First-principles data

Q: What does DFT (r2SCAN) give for Ga7AlTe2Se6 [P3m1] (remark: doubtful: it includes the strain energy of another functional's geometry)?
A: The E_f is -0.63 eV/atom.

Task: estimate the AM05 result for orthorhombic Pb2Zn3S2Se3 [Imm2].
Answer: V/N 26.5 A^3/atom

Task: estimate the r2SCAN+rVV10 result for hexagonal GaBN2 [P-6m2].
Answer: mass density 3.688 g/cm3, average nearest-neighbor distance ⟨dNN⟩ 1.690 angstrom, lattice constant a 2.904 angstrom, c lattice constant 20.07 angstrom and mean distance d_avg of the 3 nearest atoms from the Ga site 1.702 angstrom

Task: estimate the DFT (PBEsol) result for CdCrRh4Ga2 [P4/mmm].
Answer: E_f -0.38 eV/atom

Q: What does HSE06+D3 give for orthorhombic SO3 [Ama2]?
A: The theoretical smallest direct gap is 7.005 eV.

Q: What does DFT (r2SCAN) give for L12 AuCu3 [Pm-3m] (+2.4% shear strain between [001] and [110])?
A: The near-Fermi-level density of states (DOS, window half-width ≈ 0.2 eV) is 0.283 states/eV per atom, the ⟨vF⟩ is 9.083 10⁵ m/s, the E_strain is 1.150 meV/atom and the σ_shear is 1.508 GPa.

Q: What does PET-OMat-S (machine-learned potential) give for tetragonal Eu3MgPt4 [P4/mmm]?
A: The Voigt–Reuss–Hill shear modulus is 24.84 GPa, the E_VRH is 67.53 GPa, the elastic modulus C11 is 94.64 GPa, the elastic modulus C12 is 69.85 GPa, the elastic modulus C13 is 68.20 GPa and the elastic modulus C33 is 122.9 GPa.

Task: estimate the DFT (PBEsol) result for tetragonal MnRh2In [P4/mmm] ((001) biaxial strain, ε∥ = +2%, ε⊥ = 0).
Answer: net magnetic moment μ 1.08 μB per atom

Q: What does SCAN give for orthorhombic IrAsTe [Pmn2_1] (remark: doubtful: the gap is so narrow that the bands may be crossed or inverted)?
A: The theoretical bandgap is 0.13 eV.

Q: What does HSE12 give for C7H8Te [P21] (on the lattice of C7H8Se)?
A: The theoretical smallest direct gap is 3.825 eV.

Q: What does vdW-DF2 give for Zr2PtNi3Si4 [P-4m2]?
A: The theoretical bandgap is 0.00 eV.

Task: estimate the DFT (PBEsol) result for orthorhombic Ti5Al [Cmmm] (ε_biax = -0.8% in the (001) plane) (remark: doubtful: the average over energy may be far from the value at the Fermi level itself, and can even change the other way).
Answer: near-Fermi-level density of states (DOS, window half-width ≈ 0.2 eV) 1.261 states/eV per atom

Q: What does DFT (PBEsol) give for tetragonal HfTaAg [P4/nmm]?
A: The lowest ω_opt(Γ) (< 0 if imaginary) is 75.53 cm-1.

Q: What does DFT (PBEsol) give for monoclinic Y2Ir6Al [C2/m]?
A: The theoretical bandgap is 0.00 eV.

Task: estimate the RPA@r2SCAN result for trigonal Ga2Al2NP3 [P3m1].
Answer: E_f -0.58 eV/atom

Task: estimate the DFT (r2SCAN) result for tetragonal Ba2HgSe2F2 [P-4m2] (remark: doubtful: two programs disagree under PBEsol).
Answer: c lattice constant 9.338 angstrom

Q: What does PET-OMat-S (machine-learned potential) give for orthorhombic TiMnIr [Imma] (remark: without LO-TO splitting)?
A: The highest Γ-point phonon frequency is 326 cm-1.

Task: estimate the DFT (r2SCAN) result for In2TaNbO8 [P2] (remark: doubtful: two programs disagree under PBEsol).
Answer: extinction coefficient k at 193 nm 1.319

Q: What does BEEF-vdW give for orthorhombic SrCaIrPtSn4 [Amm2]?
A: The near-Fermi-level density of states (DOS, window half-width ≈ 0.2 eV) is 0.403 states/eV per atom.

Q: What does DFT (LDA) give for rhombohedral ScInGaTiO6 [R3]?
A: The near-Fermi-level density of states (DOS, window half-width ≈ 0.2 eV) is 0.538 states/eV per atom, the electron spin polarization in an energy window around EF is 90.80 % and the max. atomic spin moment ms is 0.701 μ_B.

Task: estimate the SCAN result for trigonal Fe5Sn [P-3m1].
Answer: V/N 13.0 A^3/atom

Q: What does HSE06+D3(BJ) give for rhombohedral MgSbSe3 [R-3]?
A: The theoretical smallest direct gap is 2.043 eV.

Task: estimate the MEAM (force field) result for orthorhombic MnFeCo3Ni3 [Cccm].
Answer: V/N 11.2 A^3/atom

Q: What does DFT (PBEsol) give for Ti3Cu5Al2 [P4/mmm] (remark: doubtful)?
A: The near-Fermi-level density of states (DOS, window half-width ≈ 0.2 eV) is 0.954 states/eV per atom.